DFT results

1. adsorbed layer of AlF on Al-terminated Ni2Al3(10-11), 1.21 nm² cell: r2SCAN+rVV10//rev-vdW-DF2 (remark: not checked against measurements) mean adsorption energy per adsorbate (negative if bound) (0.8 per nm²) -2.42 eV, mean adsorption energy per adsorbate (negative if bound) (8.3 per nm²) -2.46 eV, mean adsorption energy per adsorbate (negative if bound) (10.8 per nm²) -2.46 eV, mean adsorption energy per adsorbate (negative if bound) (11.6 per nm²) -2.44 eV, mean adsorption energy per adsorbate (negative if bound) (12.4 per nm²) -2.37 eV